MoSi2-type Au2Al [I4/mmm, no. 139], aluminum-site iron, 1 out of 9; r2SCAN+rVV10; ΔE_sub 1.0 eV
ZrNbSn2S8 [Pm, no. 6], tin-site bismuth (site 2 of 2), 1 out of 8; rVV10; ΔE_sub 0.3 eV
orthorhombic SiS2 [Ibam], Ir substituting for Si, 1 in 16; rVV10; ΔE_sub 3.1 eV
rock-salt CdSe, selenium-site germanium, 1 out of 16; PET-OMat-S (machine-learned potential); ΔE_sub 2.5 eV
AuAg2Sn [I-4m2, no. 119], silver-site platinum (site 1 of 2), 1 out of 16; hybrid DFT (HSE06); ΔE_sub -0.7 eV
NaLaTl2I6 [R3], Li substituting for Na, 1 in 4; hybrid DFT (HSE06); ΔE_sub 0.3 eV
orthorhombic MgGeN2, germanium-site titanium, 1 out of 8; optB88-vdW (remark: doubtful: it includes the strain energy of another functional's geometry); ΔE_sub -3.0 eV
Ta2Pt9In [P4/mmm, no. 123], tantalum-site molybdenum, 1 out of 4; PET-OMat-S (machine-learned potential); ΔE_sub 2.1 eV
ZnAl2O4 spinel [Fd-3m, no. 227], zinc-site scandium, 1 out of 8; DFT (LDA) (remark: doubtful: it includes the strain energy of another functional's geometry); ΔE_sub -1.3 eV
Mg4Sc3Ag [P4/mmm], Ti substituting for Sc (14-fold site), 1 in 12; AM05 (remark: doubtful: it includes the strain energy of another functional's geometry); ΔE_sub 0.8 eV
L12 TiPt3, titanium-site iridium, 1 out of 8; DFT-PBEsol; ΔE_sub 4.3 eV
Ti3Ga [Pm-3n, no. 223], gallium-site germanium, 1 out of 8; r2SCAN+D3(BJ); ΔE_sub -0.4 eV
SrPdP [P213], Ag substituting for Pd, 1 in 8; DFT-PBEsol; ΔE_sub 1.2 eV
Hg2Mo2O7 [P-1], W substituting for Mo (site 1 of 2), 1 in 8; hybrid DFT (HSE06) (remark: doubtful: it includes the strain energy of another functional's geometry); ΔE_sub -0.6 eV
Li2InGaSe4 [I-4], Pb substituting for Ga, 1 in 5; hybrid DFT (HSE06); ΔE_sub 1.8 eV
Na3Ca3AlP4 [P63mc], Sb substituting for P (4-fold site), 1 in 16; DFT (r2SCAN); ΔE_sub 0.5 eV
CuAl2-type Ta2Ni, nickel-site lithium, 1 out of 8; r2SCAN+rVV10; ΔE_sub 2.7 eV
chalcopyrite CdSnAs2 [I-42d, no. 122], cadmium-site molybdenum, 1 out of 8; DFT (LDA) (remark: doubtful: it includes the strain energy of another functional's geometry); ΔE_sub 2.2 eV
Mg3ZnO4 [Cm], Au substituting for Mg (site 1 of 3), 1 in 12; MS0 (remark: doubtful: it includes the strain energy of another functional's geometry); ΔE_sub 7.6 eV
Cs2AlF5 [P4/mmm], Ga substituting for Al, 1 in 4; DFT (r2SCAN) (remark: doubtful); ΔE_sub 3.6 eV
Sr2ZnTeO6 [C2/m, no. 12], zinc-site silver, 1 out of 4; AM05 (remark: doubtful: it includes the strain energy of another functional's geometry); ΔE_sub 3.6 eV
Y7Co2Te2 [Imm2], P substituting for Te (8-fold site), 1 in 6; DFT (r2SCAN); ΔE_sub 0.1 eV
Sr2AuAg3Al4 [C222, no. 21], aluminum-site tin (site 2 of 3), 1 out of 12; DFT (r2SCAN); ΔE_sub -0.2 eV
AgHg2BSe4 [I-4, no. 82], silver-site gold, 1 out of 4; BEEF-vdW (remark: doubtful: it includes the strain energy of another functional's geometry); ΔE_sub 0.5 eV